Calculated properties

BaSnS3 (Cmcm) / r²SCAN / me*: 0.19 m_e
Al4CO4 (Cmc21), +1% uniaxial strain along [001] / LDA / me*: 0.40 m_e
SrBiSbB2O7 (R3, rhombohedral) / GGA-PBEsol / me*: 0.57 m_e
Sr2CdO3 (I4/mmm) / TASK / me*: 0.41 m_e
CO14 (R-3m, rhombohedral) / r2SCAN+rVV10+SOC / me*: 1.66 m_e
CH3F (P21/c, monoclinic) / LDA / me*: 1.05 m_e
Cu3NbSe4 (I-42m, tetragonal) / vdW-DF2 (remark: doubtful: the gap is so narrow that the bands may be inverted) / me*: 0.44 m_e
CO2 (P42/mnm, tetragonal), 4 GPa / r2SCAN+D3(BJ) (remark: doubtful: two programs disagree under rev-vdW-DF2) / me*: 0.79 m_e
ZnCdTe2 (P-4m2), +3% uniaxial strain along [110], other dimensions held / GGA-PBEsol / me*: 0.06 m_e
ScGa2AlN4 (Pm), +2.25% shear strain between [100] and [010] / GLLB-SC / me*: 0.29 m_e
C18H15NO2 (P21, monoclinic), 1.5 GPa / TASK (remark: doubtful: the result may have an error that comes from the set-up or the analysis) / me*: 3.51 m_e
CdPb4Te5 (I4/mmm, tetragonal) / HSEsol / me*: 0.16 m_e